Relaxed structures from a DFT study of TaF4 adsorbed on Si-terminated TaSi2(10-12) precovered with 15.7 Si per nm²

They can include metastable forms and reference structures, such as a clean host or a free molecule. Learned potentials proposed many of the starting structures, and made any amorphous part.

A slab (F4Si84Ta28), relaxed in rev-vdW-DF2 with the first 45 atoms held:
116
Lattice="14.3049 0 0 -4.6427 10.6756 0 0 0 27.5" pbc="T T F"
Si 10.787 1.638 6
Si 6.519 2.264 6.038
Si -0.298 5.197 6
Si 9.74 5.822 6.038
Si 2.923 8.755 6
Si -1.344 9.381 6.038
Si 13.721 0.529 6.488
Si 2.636 4.087 6.488
Si 5.857 7.646 6.488
Ta 8.317 0.564 6.88
Si 4.068 1.101 6.86
Ta 11.538 4.123 6.88
Si 7.289 4.66 6.86
Ta 0.454 7.681 6.88
Si 10.509 8.218 6.86
Ta 0.257 3.004 7.31
Ta 3.478 6.563 7.31
Ta 6.698 10.121 7.31
Ta 1.67 0.107 7.74
Ta 4.891 3.665 7.74
Ta 8.112 7.224 7.74
Si 9.069 3.049 7.759
Si -2.015 6.607 7.759
Si 1.205 10.166 7.759
Si 12.182 1.921 8.132
Si 1.098 5.48 8.132
Si 4.319 9.038 8.132
Si 6.761 2.045 8.581
Si 2.493 2.671 8.62
Si 9.981 5.604 8.581
Si 5.714 6.229 8.62
Si -1.103 9.162 8.581
Si 8.935 9.788 8.62
Si 9.695 0.936 9.069
Si -1.389 4.494 9.069
Si 1.831 8.053 9.069
Si 0.042 1.508 9.442
Si 3.263 5.067 9.442
Si 6.483 8.625 9.442
Ta 4.291 0.971 9.461
Ta 7.512 4.53 9.461
Ta 10.733 8.088 9.461
Ta 10.536 3.411 9.891
Ta -0.548 6.97 9.891
Ta 2.672 10.528 9.891
Ta 11.952 0.517 10.325
Si 5.043 3.451 10.326
Ta 0.865 4.083 10.342
Si 8.276 7.043 10.339
Ta 4.084 7.621 10.328
Si -2.838 10.577 10.294
Si 8.173 2.288 10.693
Si 11.399 5.882 10.67
Si 0.293 9.429 10.694
Si 2.756 2.493 11.177
Si 12.782 3.063 11.159
Si 5.931 5.973 11.177
Si 1.71 6.654 11.188
Si 9.158 9.524 11.196
Si 4.926 10.165 11.212
Si 5.667 1.337 11.646
Si 8.869 4.944 11.645
Si -2.155 8.422 11.652
Ta 3.494 4.995 12.037
Ta 6.755 8.484 11.999
Si 2.488 9.002 12.043
Ta 0.314 1.425 12.133
Si 10.387 1.901 12.06
Si -0.689 5.439 12.132
Ta 3.242 0.239 12.366
Ta 6.504 3.723 12.478
Ta 9.729 7.311 12.602
Ta 11.113 4.452 12.778
Si 12.142 0.227 12.925
Ta 7.926 0.901 12.912
Ta 0.094 8.028 12.91
Si 1.192 3.862 13.03
Si 4.507 7.505 12.964
Si -3.639 9.729 13.134
Si 7.323 6.213 13.237
Si 4.095 2.787 13.397
Si 8.884 3.278 13.457
Si -2.148 6.774 13.593
Si 0.921 10.455 13.614
Si -1.184 3.2 13.812
Si 1.74 6.141 13.787
Si 10.118 0.184 14.171
Si 1.883 1.512 14.294
Si 3.602 9.268 14.372
Si 4.324 5.584 14.498
Si 7.602 8.434 14.514
Si 13.848 0.579 14.685
Si 6.381 2.138 14.854
Si -1.396 10.089 14.853
Si 6.505 4.649 15.036
Si 10.431 5.87 15.116
Si 10.697 3.463 15.16
Si 9.933 8.811 15.231
Si -0.844 7.846 15.431
Si 1.489 8.583 15.395
Si 8.753 1.889 15.48
Si 8.119 6.301 15.619
Si 3.219 2.861 15.703
Si 1.542 4.523 15.868
Si 5.604 9.049 15.876
Si 5.193 0.293 16.053
Si 12.481 2.024 16.119
Si -0.756 4.143 16.095
Si 2.705 6.512 16.077
Si 10.475 0.624 16.605
Si -2.023 6.144 16.653
F 2.446 0.485 17.85
Ta 3.932 1.633 18.125
F 5.426 2.798 18.136
F 2.823 2.952 18.889
F 4.751 0.415 19.298

A slab (F4Si84Ta28), relaxed in rev-vdW-DF2 with the first 45 atoms held:
116
Lattice="14.3049 0 0 -4.6427 10.6756 0 0 0 27.5" pbc="T T F"
Si 10.787 1.638 6
Si 6.519 2.264 6.038
Si -0.298 5.197 6
Si 9.74 5.822 6.038
Si 2.923 8.755 6
Si -1.344 9.381 6.038
Si 13.721 0.529 6.488
Si 2.636 4.087 6.488
Si 5.857 7.646 6.488
Ta 8.317 0.564 6.88
Si 4.068 1.101 6.86
Ta 11.538 4.123 6.88
Si 7.289 4.66 6.86
Ta 0.454 7.681 6.88
Si 10.509 8.218 6.86
Ta 0.257 3.004 7.31
Ta 3.478 6.563 7.31
Ta 6.698 10.121 7.31
Ta 1.67 0.107 7.74
Ta 4.891 3.665 7.74
Ta 8.112 7.224 7.74
Si 9.069 3.049 7.759
Si -2.015 6.607 7.759
Si 1.205 10.166 7.759
Si 12.182 1.921 8.132
Si 1.098 5.48 8.132
Si 4.319 9.038 8.132
Si 6.761 2.045 8.581
Si 2.493 2.671 8.62
Si 9.981 5.604 8.581
Si 5.714 6.229 8.62
Si -1.103 9.162 8.581
Si 8.935 9.788 8.62
Si 9.695 0.936 9.069
Si -1.389 4.494 9.069
Si 1.831 8.053 9.069
Si 0.042 1.508 9.442
Si 3.263 5.067 9.442
Si 6.483 8.625 9.442
Ta 4.291 0.971 9.461
Ta 7.512 4.53 9.461
Ta 10.733 8.088 9.461
Ta 10.536 3.411 9.891
Ta -0.548 6.97 9.891
Ta 2.672 10.528 9.891
Ta 11.948 0.519 10.323
Si 5.031 3.461 10.326
Ta 0.864 4.063 10.341
Si 8.261 7.042 10.344
Ta 4.081 7.617 10.336
Si -2.83 10.586 10.303
Si 8.186 2.29 10.683
Si 11.399 5.875 10.666
Si 0.292 9.432 10.673
Si 2.762 2.463 11.17
Si 12.765 3.063 11.227
Si 5.912 5.987 11.243
Si 1.698 6.643 11.206
Si 9.139 9.527 11.196
Si 4.927 10.171 11.219
Si 5.702 1.326 11.605
Si 8.878 4.942 11.631
Si -2.164 8.453 11.637
Ta 0.292 1.371 11.994
Ta 6.753 8.492 12.034
Si 2.462 9.021 12.04
Si 10.398 1.911 12.069
Ta 3.44 4.952 12.148
Si -0.717 5.501 12.098
Ta 3.233 0.243 12.442
Ta 6.504 3.735 12.473
Ta 9.776 7.304 12.527
Ta 11.108 4.492 12.82
Si 12.153 0.259 12.92
Ta 7.924 0.923 12.902
Ta 0.076 8.056 12.852
Si 0.949 3.813 12.961
Si 4.472 7.569 12.967
Si -3.672 9.755 13.097
Si 4.254 2.601 13.296
Si 7.395 6.233 13.312
Si 8.882 3.272 13.447
Si -2.163 6.835 13.54
Si 0.879 10.478 13.663
Si 1.625 6.293 13.843
Si -1.203 3.554 14.131
Si 10.115 0.185 14.155
Si 1.704 1.615 14.223
Si 3.552 9.364 14.359
Si 4.227 5.83 14.63
Si 13.768 0.745 14.65
Si 2.73 3.728 14.723
Si 7.405 8.343 14.66
Si 6.3 2.205 14.892
Si 6.318 4.672 15.007
Si 10.045 5.953 14.981
Si 9.743 8.886 15.088
Si -1.631 10.379 15.113
Si 10.547 3.585 15.223
Si -0.95 7.98 15.352
Si 1.455 8.675 15.353
Si 8.673 1.89 15.459
Si 7.831 6.241 15.892
Si 5.437 9.083 15.937
Si 1.298 5.168 15.996
Si 5.213 0.27 16.071
Si 12.383 2.154 16.119
Si -2.267 6.231 16.24
Si 2.84 6.915 16.369
Si -0.863 4.317 16.46
Si 10.409 0.672 16.569
Ta -2.84 9.317 17.235
F -2.806 7.055 17.663
F 1.616 0.44 17.752
F 9.794 9.015 18.076
F -1.253 9.061 18.228

A slab (F4Si84Ta28), relaxed in rev-vdW-DF2 with the first 45 atoms held:
116
Lattice="14.3049 0 0 -4.6427 10.6756 0 0 0 27.5" pbc="T T F"
Si 10.787 1.638 6
Si 6.519 2.264 6.038
Si -0.298 5.197 6
Si 9.74 5.822 6.038
Si 2.923 8.755 6
Si -1.344 9.381 6.038
Si 13.721 0.529 6.488
Si 2.636 4.087 6.488
Si 5.857 7.646 6.488
Ta 8.317 0.564 6.88
Si 4.068 1.101 6.86
Ta 11.538 4.123 6.88
Si 7.289 4.66 6.86
Ta 0.454 7.681 6.88
Si 10.509 8.218 6.86
Ta 0.257 3.004 7.31
Ta 3.478 6.563 7.31
Ta 6.698 10.121 7.31
Ta 1.67 0.107 7.74
Ta 4.891 3.665 7.74
Ta 8.112 7.224 7.74
Si 9.069 3.049 7.759
Si -2.015 6.607 7.759
Si 1.205 10.166 7.759
Si 12.182 1.921 8.132
Si 1.098 5.48 8.132
Si 4.319 9.038 8.132
Si 6.761 2.045 8.581
Si 2.493 2.671 8.62
Si 9.981 5.604 8.581
Si 5.714 6.229 8.62
Si -1.103 9.162 8.581
Si 8.935 9.788 8.62
Si 9.695 0.936 9.069
Si -1.389 4.494 9.069
Si 1.831 8.053 9.069
Si 0.042 1.508 9.442
Si 3.263 5.067 9.442
Si 6.483 8.625 9.442
Ta 4.291 0.971 9.461
Ta 7.512 4.53 9.461
Ta 10.733 8.088 9.461
Ta 10.536 3.411 9.891
Ta -0.548 6.97 9.891
Ta 2.672 10.528 9.891
Ta 11.952 0.518 10.312
Si 5.036 3.455 10.319
Ta 0.865 4.061 10.339
Si 8.271 7.046 10.349
Ta 4.077 7.619 10.329
Si -2.849 10.569 10.295
Si 8.186 2.294 10.69
Si 11.401 5.876 10.681
Si 0.285 9.427 10.685
Si 2.76 2.475 11.162
Si 12.768 3.06 11.22
Si 5.911 5.982 11.199
Si 1.697 6.632 11.201
Si 9.153 9.522 11.211
Si 4.923 10.179 11.193
Si 5.708 1.311 11.607
Si 8.894 4.947 11.643
Si -2.181 8.438 11.665
Ta 0.317 1.373 12.023
Ta 6.734 8.505 12.014
Si 2.455 9.012 12.027
Si 10.405 1.92 12.08
Ta 3.476 4.963 12.146
Si -0.721 5.509 12.143
Ta 3.241 0.254 12.382
Ta 6.519 3.733 12.457
Ta 9.737 7.311 12.595
Ta 11.128 4.482 12.83
Si 12.169 0.286 12.893
Ta 7.936 0.933 12.913
Si 4.446 7.534 12.949
Ta 0.087 8.049 12.87
Si 0.931 3.856 12.954
Si 7.358 6.226 13.224
Si -3.663 9.743 13.156
Si 4.259 2.597 13.275
Si 8.904 3.303 13.485
Si -2.159 6.837 13.638
Si 0.871 10.483 13.69
Si 1.816 6.405 13.826
Si 10.126 0.125 14.082
Si -1.182 3.53 14.162
Si 1.784 1.562 14.285
Si 3.524 9.343 14.341
Si 7.509 8.396 14.549
Si 13.804 0.697 14.649
Si 2.702 3.771 14.642
Si 4.427 5.762 14.588
Si 6.346 2.169 14.848
Si 6.532 4.646 15.024
Si -1.404 10.386 14.994
Si 10.67 3.55 15.248
Si 10.439 5.957 15.202
Si 9.805 8.91 15.248
Si -0.983 8.08 15.415
Si 1.404 8.673 15.398
Si 8.751 1.878 15.463
Si 8.114 6.3 15.619
Si 5.469 8.983 15.852
Si 5.257 0.343 16.16
Si 12.424 2.028 16.19
Si 2.903 6.851 16.188
Si -0.755 4.644 16.253
Si 1.558 4.969 16.343
Si 10.481 0.552 16.469
Si -2.157 6.543 16.825
F 1.051 1.519 17.799
F 1.715 3.987 17.793
Ta -0.248 2.823 18.142
F 12.858 1.794 19.171
F -0.423 4.2 19.411

A slab (F4Si84Ta28), relaxed in rev-vdW-DF2 with the first 45 atoms held:
116
Lattice="14.3049 0 0 -4.6427 10.6756 0 0 0 27.5" pbc="T T F"
Si 10.787 1.638 6
Si 6.519 2.264 6.038
Si -0.298 5.197 6
Si 9.74 5.822 6.038
Si 2.923 8.755 6
Si -1.344 9.381 6.038
Si 13.721 0.529 6.488
Si 2.636 4.087 6.488
Si 5.857 7.646 6.488
Ta 8.317 0.564 6.88
Si 4.068 1.101 6.86
Ta 11.538 4.123 6.88
Si 7.289 4.66 6.86
Ta 0.454 7.681 6.88
Si 10.509 8.218 6.86
Ta 0.257 3.004 7.31
Ta 3.478 6.563 7.31
Ta 6.698 10.121 7.31
Ta 1.67 0.107 7.74
Ta 4.891 3.665 7.74
Ta 8.112 7.224 7.74
Si 9.069 3.049 7.759
Si -2.015 6.607 7.759
Si 1.205 10.166 7.759
Si 12.182 1.921 8.132
Si 1.098 5.48 8.132
Si 4.319 9.038 8.132
Si 6.761 2.045 8.581
Si 2.493 2.671 8.62
Si 9.981 5.604 8.581
Si 5.714 6.229 8.62
Si -1.103 9.162 8.581
Si 8.935 9.788 8.62
Si 9.695 0.936 9.069
Si -1.389 4.494 9.069
Si 1.831 8.053 9.069
Si 0.042 1.508 9.442
Si 3.263 5.067 9.442
Si 6.483 8.625 9.442
Ta 4.291 0.971 9.461
Ta 7.512 4.53 9.461
Ta 10.733 8.088 9.461
Ta 10.536 3.411 9.891
Ta -0.548 6.97 9.891
Ta 2.672 10.528 9.891
Ta 11.955 0.522 10.336
Si 5.031 3.452 10.319
Ta 0.865 4.059 10.307
Si 8.269 7.043 10.342
Ta 4.076 7.627 10.331
Si -2.846 10.57 10.301
Si 8.186 2.293 10.686
Si 11.399 5.884 10.668
Si 0.291 9.427 10.681
Si 2.756 2.467 11.164
Si 12.773 3.061 11.188
Si 5.888 5.973 11.198
Si 1.713 6.646 11.194
Si 9.16 9.521 11.212
Si 4.922 10.181 11.222
Si 5.709 1.314 11.599
Si 8.883 4.956 11.64
Si -2.189 8.433 11.672
Ta 6.748 8.49 11.988
Si 2.466 9.017 12.05
Ta 0.284 1.379 12.064
Si 10.384 1.921 12.073
Si -0.703 5.497 12.137
Ta 3.442 4.941 12.151
Ta 3.246 0.246 12.391
Ta 6.522 3.731 12.446
Ta 9.722 7.315 12.618
Ta 11.126 4.489 12.797
Si 12.123 0.22 12.947
Ta 7.931 0.949 12.912
Si 1.019 3.826 12.894
Ta 0.087 8.056 12.872
Si 4.487 7.604 12.956
Si 7.324 6.224 13.211
Si -3.658 9.744 13.17
Si 4.283 2.575 13.28
Si 8.896 3.322 13.483
Si -2.16 6.827 13.628
Si 0.895 10.483 13.689
Si 1.554 6.18 13.787
Si -1.176 3.324 13.936
Si 10.108 0.342 14.228
Si 1.809 1.512 14.324
Si 3.602 9.402 14.356
Si 7.49 8.434 14.545
Si 4.287 5.84 14.594
Si 13.801 0.7 14.689
Si 2.754 3.697 14.673
Si 6.315 2.18 14.863
Si 6.406 4.692 14.993
Si -1.389 10.319 14.998
Si 10.379 5.975 15.143
Si 10.705 3.573 15.2
Si 9.813 8.858 15.245
Si 1.445 8.626 15.331
Si -0.96 8.007 15.409
Si 8.703 2.015 15.536
Si 8.044 6.29 15.601
Si 5.557 9.169 15.91
Si 1.45 5.132 16.015
Si 5.294 0.264 16.155
Si 12.518 2.175 16.201
Si -0.779 4.38 16.165
Si 2.926 6.939 16.303
Si 10.47 0.781 16.633
Si -2.105 6.334 16.694
F 5.587 6.394 17.908
Ta 4.502 7.898 18.317
F 3.364 9.408 18.364
F 5.997 8.847 18.98
F 3.514 6.978 19.61
